Calculated properties

Zr4V4W3Re in No. 12 (uniaxial strain ε = -1% along [100]) was studied in PET-OMat-S (machine-learned potential), where its strain energy per atom equals 0.634 meV atom⁻¹ and its stress along the uniaxial loading direction (positive for tension) equals -1.187 GPa.
InGaPAs in Pmn21 (+1% biaxial strain in the (001) plane) was studied in PBE, where its strain energy per atom equals 1.377 meV atom⁻¹ and its average in-plane stress (tensile positive) equals 0.911 GPa.
Within TPSS, a 2D slab of PbO (biaxially strained in plane by +0.5%) is found to have a strain energy per atom of 0.228 meV atom⁻¹ and a mean normal membrane stress (tension positive) of 0.282 N/m.
CdHgTe2 in R3m (+4.5% uniaxial strain along [0001]) was studied in Stillinger-Weber (force field), where its strain energy per atom equals 11.13 meV atom⁻¹ and its stress along the uniaxial loading direction (positive for tension) equals 2.380 GPa.
Within PBEsol+D3(BJ), a 2D slab of BiSbS3 (biaxially strained in plane by +6%) is found to have a strain energy per atom of 52.21 meV atom⁻¹ and a mean normal membrane stress (tension positive) of 4.858 N/m.
Within PBEsol, rhombohedral AgBiSe2 in No. 166 ((11-20) in-plane biaxial strain of +2.4%) is found to have a strain energy per atom of 7.778 meV atom⁻¹ and an average in-plane stress (tensile positive) of 2.056 GPa.
Within PET-OMAD-S (machine-learned potential), RhSi in P21/c (-1.5% biaxial strain in the (100) plane, other dimensions held) is found to have a strain energy per atom of 9.483 meV atom⁻¹ and an average in-plane stress (tensile positive) of -8.141 GPa.
Within PET-MAD-S 1.6 (machine-learned potential), cubic ZrC (uniaxial strain ε = +1.5% along [001]) is found to have a strain energy per atom of 3.814 meV atom⁻¹ and a stress along the uniaxial loading direction (positive for tension) of 5.994 GPa.
Within MACE-MPA-0 (machine-learned potential), Pb4FeRuTa2O12 in No. 139 (uniaxial strain ε = -2% along [100]) is found to have a strain energy per atom of 2.952 meV atom⁻¹ and a stress along the uniaxial loading direction (positive for tension) of -3.552 GPa.
Fe2Pt3Ni3 in Pmm2 (+1.6% biaxial strain in the (001) plane) was studied in EAM (force field), where its strain energy per atom equals 4.806 meV atom⁻¹ and its average in-plane stress (tensile positive) equals 3.920 GPa.
ZnIn2Se4 in No. 39 ((001) in-plane biaxial strain of -1.2%) was studied in PBEsol, where its strain energy per atom equals 1.352 meV atom⁻¹ and its average in-plane stress (tensile positive) equals -0.654 GPa.
ZrNb3Si2Ge2 in No. 25 ((001) in-plane biaxial strain of -1.6%) was studied in PBEsol (remark: doubtful), where its strain energy per atom equals 9.325 meV atom⁻¹.
VCoSi in Pnma (+1% biaxial strain in the (001) plane, other dimensions held) was studied in PET-OMAD-S (machine-learned potential), where its strain energy per atom equals 3.417 meV atom⁻¹ and its average in-plane stress (tensile positive) equals 4.593 GPa.
spinel ZnGa2O4 in Fd-3m (+1% uniaxial strain along [111]) was studied in MACE-MPA-0 (machine-learned potential), where its strain energy per atom equals 0.845 meV atom⁻¹ and its stress along the uniaxial loading direction (positive for tension) equals 2.502 GPa.
SiGe7 in Pmm2 (+2.25% shear strain between [100] and [010]) was studied in LDA, where its strain energy per atom equals 1.472 meV atom⁻¹ and its shearing stress equals 0.974 GPa.
Within PBEsol, SiO2 in Ima2 (-1.2% biaxial strain in the (001) plane) is found to have a strain energy per atom of 2.189 meV atom⁻¹ and an average in-plane stress (tensile positive) of -1.226 GPa.
Within MACE-MPA-0 (machine-learned potential), SnSi4Ge5 in No. 160 ((0001) in-plane biaxial strain of -1%) is found to have a strain energy per atom of 1.995 meV atom⁻¹ and an average in-plane stress (tensile positive) of -1.401 GPa.
Within GFN1-xTB (tight binding), InGa3O6 in Cm (+2.4% uniaxial strain along [001], other dimensions held) is found to have a strain energy per atom of 4.259 meV atom⁻¹ and a stress along the uniaxial loading direction (positive for tension) of 4.702 GPa.
In3Sn in No. 65 ((010) in-plane biaxial strain of +0.75%) was studied in PET-OMAD-S (machine-learned potential) (remark: doubtful: it relaxed to a cell whose proportions differ from the given one's by over 8%), where its strain energy per atom equals 0.109 meV atom⁻¹ and its average in-plane stress (tensile positive) equals 0.063 GPa.
Within PET-OMAD-S (machine-learned potential), Ta2O5 in No. 65 (uniaxial strain ε = +1% along [010]) is found to have a strain energy per atom of 1.062 meV atom⁻¹ and a stress along the uniaxial loading direction (positive for tension) of 2.468 GPa.
CdCuO2 in No. 156 (+2.4% strain along the [0001] axis, no transverse cell relaxation) was studied in LDA (remark: doubtful), where its strain energy per atom equals 5.532 meV atom⁻¹ and its stress along the uniaxial loading direction (positive for tension) equals 5.393 GPa.
Within rigid-ion Morse (force field), ZrTi2O6 in No. 5 ((100) in-plane biaxial strain of -0.75%) (remark: doubtful) is found to have a strain energy per atom of 0.189 meV atom⁻¹ and an average in-plane stress (tensile positive) of -0.079 GPa.
Ba2HfRuO6 in P4/mmm (-0.8% biaxial strain in the (001) plane) was studied in SevenNet-0 (machine-learned potential) (remark: not the ground state), where its strain energy per atom equals 1.627 meV atom⁻¹ and its average in-plane stress (tensile positive) equals -2.317 GPa.
Within r²SCAN, BeZnSe2 in No. 156 ([0001], [11-20] shear strain component = +3%) is found to have a strain energy per atom of 1.872 meV atom⁻¹ and a shearing stress of 0.997 GPa.